{"compound": "KNbOBr2Cl2", "space_group": "C2", "method": "r²SCAN+rVV10", "hole mass (along b) [m_e]": 0.86, "hole mass (at 25° from [101]) [m_e]": 2.0}
{"compound": "TlTiSnCl6 (thallium titanium tin chloride)", "space_group": "C2/c", "method": "r²SCAN+U+rVV10", "hole mass (at 11° from [101]) [m_e]": 1.9, "hole mass (along b) [m_e]": 2.2, "hole mass (at 17° from [10−1]) [m_e]": 4.3}
{"compound": "K3NpPu3S8 (potassium neptunium plutonium sulfide)", "space_group": "R-3m", "method": "r²SCAN+rVV10", "hole mass (in the ab plane) [m_e]": 1.6}
{"compound": "InVF4 (indium vanadium fluoride)", "space_group": "C2/c", "method": "r²SCAN+U", "hole mass (at 7° from c) [m_e]": 0.59, "hole mass (along b) [m_e]": 1.9, "hole mass (at 7° from the normal to the bc plane) [m_e]": 4.5}
{"compound": "AlAsS4", "space_group": "I222", "method": "r²SCAN+rVV10", "hole mass (along b) [m_e]": 1.7, "hole mass (along a) [m_e]": 1.8, "hole mass (along c) [m_e]": 3.1}
{"compound": "HgZnS2 (mercury zinc sulfide)", "space_group": "R3m", "method": "r²SCAN", "hole mass (in the ab plane) [m_e]": 0.54, "hole mass (along c) [m_e]": 2.0}
{"compound": "RbKCl2 (rubidium potassium chloride)", "space_group": "R-3m", "method": "r²SCAN+rVV10", "hole mass (in the ab plane) [m_e]": 3.6, "hole mass (along c) [m_e]": 3.8}
{"compound": "CaPbCdCl6 (calcium lead cadmium chloride)", "space_group": "P-31c", "method": "r²SCAN+rVV10", "hole mass (in the ab plane) [m_e]": 1.7, "hole mass (along c) [m_e]": 1.1}
{"compound": "HgMnCl4 (mercury manganese chloride)", "space_group": "R-3m", "method": "r²SCAN+U+rVV10", "hole mass (in the ab plane) [m_e]": 2.1}
{"compound": "ScInF4 (scandium indium fluoride)", "space_group": "C2/c", "method": "r²SCAN", "hole mass (along c) [m_e]": 0.57, "hole mass (along b) [m_e]": 1.4, "hole mass (normal to the bc plane) [m_e]": 5.2}
{"compound": "europium oxide fluoride (EuOF)", "space_group": "R-3m", "method": "r²SCAN", "hole mass (in the ab plane) [m_e]": 7.6}
{"compound": "Li4Dy3ScSe8 (lithium dysprosium scandium selenide)", "space_group": "R-3m", "method": "r²SCAN", "hole mass (in the ab plane) [m_e]": 1.6, "hole mass (along c) [m_e]": 0.38}
{"compound": "Tl2FeCl4 (thallium iron chloride)", "space_group": "P2_1", "method": "r²SCAN+U+rVV10", "hole mass (along b) [m_e]": 7.5, "hole mass (along a) [m_e]": 9.8}
{"compound": "C7H4Cu2N6", "space_group": "P2_12_12_1", "method": "r²SCAN+rVV10", "hole mass (along c) [m_e]": 13, "hole mass (along b) [m_e]": 15}
{"compound": "CsKLiI3 (cesium potassium lithium iodide)", "space_group": "Cmcm", "method": "r²SCAN+rVV10", "hole mass (along a) [m_e]": 1.3, "hole mass (along b) [m_e]": 3.2, "hole mass (along c) [m_e]": 20}
{"compound": "NaTl2PaSe4 (sodium thallium protactinium selenide)", "space_group": "P2/m", "method": "r²SCAN+rVV10", "hole mass (at 2° from the normal to the ab plane) [m_e]": 0.35, "hole mass (along b) [m_e]": 1.3, "hole mass (at 2° from a) [m_e]": 2.3}
{"compound": "Ca2YNpN4 (calcium yttrium neptunium nitride)", "space_group": "P2/m", "method": "r²SCAN", "hole mass (along b) [m_e]": 0.80, "hole mass (at 13° from [101]) [m_e]": 7.9, "hole mass (at 14° from [10−1]) [m_e]": 31}
{"compound": "GdAcV2O8 (gadolinium actinium vanadium oxide)", "space_group": "I-4m2", "method": "r²SCAN", "hole mass (in the ab plane) [m_e]": 1.6, "hole mass (along c) [m_e]": 2.8}
{"compound": "Na5Co2O5 (sodium cobalt oxide)", "space_group": "C2/c", "method": "r²SCAN+U", "hole mass (at 3° from c) [m_e]": 5.2, "hole mass (along b) [m_e]": 5.7, "hole mass (at 3° from the normal to the bc plane) [m_e]": 11}
{"compound": "Sr2InAlS5 (strontium indium aluminum sulfide)", "space_group": "Cmc2_1", "method": "r²SCAN", "hole mass (along a) [m_e]": 1.3, "hole mass (along c) [m_e]": 3.6, "hole mass (along b) [m_e]": 6.8}
{"compound": "Cs5AuBr4 (cesium gold bromide)", "space_group": "I4/mmm", "method": "r²SCAN+rVV10", "hole mass (in the ab plane) [m_e]": 0.67}
{"compound": "SrZnAsCl", "space_group": "R-3m", "method": "r²SCAN+rVV10", "hole mass (in the ab plane) [m_e]": 0.53}
{"compound": "Y2Ti2O5Se2", "space_group": "I4/mmm", "method": "r²SCAN", "hole mass (in the ab plane) [m_e]": 0.51, "hole mass (along c) [m_e]": 26}
{"compound": "Rb2CuBrCl3", "space_group": "Aea2", "method": "r²SCAN+rVV10", "hole mass (along b) [m_e]": 0.75, "hole mass (along a) [m_e]": 0.75}
{"compound": "calcium selenate (CaSeO4)", "space_group": "Cmcm", "method": "r²SCAN", "hole mass (along a) [m_e]": 1.9, "hole mass (along b) [m_e]": 4.5, "hole mass (along c) [m_e]": 9.8}
{"compound": "C17H16N2S3", "space_group": "P-1", "method": "r²SCAN+rVV10", "hole mass (at 5° from a) [m_e]": 3.3, "hole mass (at 5° from the normal to the ab plane) [m_e]": 21, "hole mass (at 5° from the normal to the ac plane) [m_e]": 47}
{"compound": "Cs3Al2P3 (cesium aluminum phosphide)", "space_group": "P2_1/m", "method": "r²SCAN+rVV10", "hole mass (along b) [m_e]": 0.98, "hole mass (at 3° from c) [m_e]": 1.2, "hole mass (at 3° from the normal to the bc plane) [m_e]": 13}
{"compound": "strontium lithium aluminum nitride (LiSrAl3N4)", "space_group": "P-1", "method": "r²SCAN", "hole mass (at 20° from [01−1]) [m_e]": 1.2, "hole mass (at 32° from the normal to the bc plane) [m_e]": 1.3, "hole mass (at 12° from [111]) [m_e]": 1.5}
{"compound": "Mn3O2F4", "space_group": "P-1", "method": "r²SCAN+U", "hole mass (at 21° from [110]) [m_e]": 1.5, "hole mass (at 23° from [1−11]) [m_e]": 3.9, "hole mass (at 3° from [10−1]) [m_e]": 20}
{"compound": "BaAu2SiSe3S", "space_group": "P1", "method": "r²SCAN+rVV10", "hole mass (at 9° from [01−1]) [m_e]": 0.26, "hole mass (at 10° from [1−1−1]) [m_e]": 0.43, "hole mass (at 6° from a) [m_e]": 1.6}
{"compound": "Li2FeV(PO4)2(OH)2", "space_group": "P-1", "method": "r²SCAN+U", "hole mass (at 4° from c) [m_e]": 3.6, "hole mass (at 14° from the normal to the bc plane) [m_e]": 5.7}
{"compound": "Sr2La2MgTi3O12", "space_group": "P1", "method": "r²SCAN", "hole mass (at 5° from a) [m_e]": 1.6, "hole mass (at 5° from b) [m_e]": 3.0, "hole mass (along c) [m_e]": 39}